Calculated properties

A Ga atom (bonded to 4 O; 3.48 Å from the defect) at interstitial H (charge -1; as a hydroxyl; nearest metals Ga at 2.2 Å, In at 2.6 Å, In at 2.6 Å, Zn at 2.9 Å and In at 3.4 Å) in a-InGaZnO<sub>4</sub> (cooling rate 270 K/ps) was studied in DFT-r2SCAN (remark: not checked against measurements; a learned potential made the glass; it may ionize in a larger cell; metals trap two of the electrons, and in HSE06 such forms are almost never as stable as charge +1; without the cell's charged background, about 0.2 eV higher per unit of positive charge; with the core hole its sign may differ), where its initial-state contribution to the Ga 1s binding energy shift from the average over Ga atoms in the defect-free film equals 0.35 eV and its defect-induced initial-state shift in the Ga 1s binding energy of the same atom equals 0.17 eV.